Computed values

Q: What does PBEsol on r2SCAN geometries give for nickel impurity atoms dissolved in RhSi (Pnma, no. 62) (chemical-potential range limited by precipitation of the pure elements or by vacancies forming spontaneously, without other compounds as competing phases) (remark: the same calculation in r2SCAN missed its lab check)?
A: The equilibrium Ea for Rh-vacancy-assisted diffusion from the ground-state site, Rh-rich is 5.47 eV, the Q (V_Si mechanism, equilibrium, Rh-rich, from the most stable site) is 2.19 eV, the Q (V_Rh mechanism, equilibrium, Si-rich, from the most stable site) is 3.70 eV and the equilibrium Ea for Si-vacancy-assisted diffusion from the ground-state site, Si-rich is 7.50 eV.

Q: What does RPBE on r2SCAN geometries give for gallium impurity atoms dissolved in RhAl (Pm-3m, no. 221) (chemical-potential range limited by precipitation of the pure elements or by vacancies forming spontaneously, without other compounds as competing phases) (remark: the same calculation in r2SCAN missed its lab check; this route is in doubt)?
A: The equilibrium Ea for Rh-vacancy-assisted diffusion from the ground-state site, Rh-rich is 8.42 eV and the Q (V_Rh mechanism, equilibrium, Al-rich, from the most stable site) is 3.66 eV.